Computed values

Y2InGaO6 (P-6m2), +2% biaxial strain in the (0001) plane
functional: DFT (PBEsol)
strain normal to the (0001) plane: -2.279 %